Simulation summary

SrCeI4 [C2/c] by DFT (PBEsol) -> net spin moment 0.23 μ_B/atom
Rh3 Sn1 [Pm-3m, cubic], substitutional Sb on the Sn site, 1 of 8 replaced by PET-OMat-S (machine-learned potential) -> substitution energy -0.07 eV
ordered Sr0.5Ca1.5AuZn3 [Pm, monoclinic] by DFT (r2SCAN) -> E_f -0.46 eV atom⁻¹
YAuBi2 [P4/nmm] by DFT (PBEsol) -> DOS near E_F (about ±0.2 eV) 0.408 states/eV per atom
Bi1 Sb5 Te9 [P3m1, trigonal], substitutional Cd on the Bi site, 1 of 4 replaced by SCAN+rVV10 (remark: doubtful: it includes the strain energy of another functional's geometry) -> substitution energy -0.04 eV
ordered Ti2ZnAl0.5Ga2.5 [Cm, monoclinic] by r²SCAN+D3(BJ)-ATM -> calculated VBM–CBM gap 0.00 eV
Au1 Ba2 Cu1(11-20) [R3m, rhombohedral], 6.8-Å-thick slab by DFT (LDA) -> surface energy γ 0.87 J/m2
Ag8Sn3 [C2/m], Sb substituting for Sn (next to 11 Ag and 1 Sn), 1 in 9 by DFT (r2SCAN) -> DOS near E_F (about ±0.4 eV) 0.295 states/eV per atom
As1 B5 N4 [I-4m2, tetragonal] by PET-OMat-S (machine-learned potential) -> volume per atom 7.2 A^3/atom
C2 P1 Sb1 Ti4 [P-6m2, hexagonal], neutral P vacancy, 32-atom cell, μ_i = μ_i(pure element) by SevenNet-l3i5 (machine-learned potential) -> E_f 1.89 eV
Ba1 P1 Pd2 Sb1 [Fmmm, orthorhombic], substitutional As on the P site, 1 of 6 replaced by DFT (PBEsol) -> substitution energy 0.06 eV
CuAu23Si4 [I4/mmm] by DFT (LDA) -> DOS near E_F (about ±0.4 eV) 0.293 states/eV per atom
Al3 Mo1 Ru4 [P4/mmm, tetragonal] by DFT (r2SCAN) -> DOS near E_F (about ±0.4 eV) 0.389 states/eV per atom
As4 Ni3 Pd1 Ti1 Zr2 [Pm, monoclinic], substitutional Rh on the Pd site, 1 of 4 replaced by r²SCAN+rVV10 -> calculated E_LUMO − E_HOMO 0.000 eV
RuB [P-6m2], (11-20) surface, 8.5 Å film by SevenNet-0 (machine-learned potential) -> surface energy γ 2.42 J/m2
VPt3Te8 [P-3m1] by HSE06+D3(BJ) -> highest spin moment of any atom 2.088 μ_B
Co3Al2Si [P4/mmm], (110) surface, 7.9 Å film by hybrid DFT (HSE06) (remark: doubtful: the result may owe much to the strain of another method's geometry) -> electron work function 4.41 eV
WAlC2 [P3m1], neutral Al-on-C antisite (next to 1 Al and 3 W), 36-atom cell, from the pure elements by PET-OMat-S (machine-learned potential) -> E_f 2.93 eV
Ba2Au3Ga4Ge [C222], Si substituting for Ga (site 2 of 3), 1 in 12 by r²SCAN+SOC (remark: doubtful: it includes the strain energy of another functional's geometry) -> substitution energy 0.30 eV
Co3 Rh1 Ru3(11-20) [R3m, rhombohedral], 5.2-Å-thick slab by DFT (r2SCAN) (remark: doubtful) -> surface energy γ 2.64 J/m2
Ba2WAlO6 [I4/mmm] by hybrid DFT (HSE06) -> DOS near E_F (about ±0.4 eV) 0.402 states/eV per atom
In1 La1 Zn3 [C2/m, monoclinic], substitutional Mg on the Zn site (4-fold site), 1 of 18 replaced by hybrid DFT (HSE06) -> DOS near E_F (about ±0.4 eV) 0.378 states/eV per atom
In2GaBP4 [Pmm2] by r²SCANh -> calculated VBM–CBM gap 1.27 eV
Ir6 Ta7(10-11) [R-3m, rhombohedral], 4.5-Å-thick slab by hybrid DFT (HSE06) -> electron work function 4.24 eV
ordered Sr0.25Ca0.75Au [P4/mmm, tetragonal], neutral Ca vacancy (site 2 of 3), 32-atom cell, μ_i = μ_i(pure element) by hybrid DFT (HSE06) (remark: doubtful: it includes the strain energy of another functional's geometry) -> E_f 1.39 eV
Mg1 Rh2 Si1(001) [Cmcm, orthorhombic], 10.5-Å-thick slab by DFT (r2SCAN) -> electron work function 3.97 eV
ZrTiC2 [R-3m], (11-20) surface, 8.0 Å film by DFT (r2SCAN) -> electron work function 3.69 eV
Cd2 Yb1(10-10) [P63/mmc, hexagonal], 15.4-Å-thick slab by optPBE-vdW -> electron work function 3.42 eV
Ag7 In3(100) [C2/m, monoclinic], 14.6-Å-thick slab by hybrid DFT (HSE06) (remark: doubtful) -> DOS near E_F (about ±0.2 eV) 0.301 states/eV per atom
Pt4Ag [C2/m] by hybrid DFT (HSE06) -> volume per atom 15.5 A^3/atom
Rh1 Ta8(100) [I4/mmm, tetragonal], 9.7-Å-thick slab by r²SCAN+SOC -> DOS near E_F (about ±0.2 eV) 0.941 states/eV per atom
Pd1 Te1(11-20) [R3m, rhombohedral], 5.5-Å-thick slab by vdW-DF-cx (remark: doubtful: it includes the strain energy of another functional's geometry) -> surface energy γ 0.70 J/m2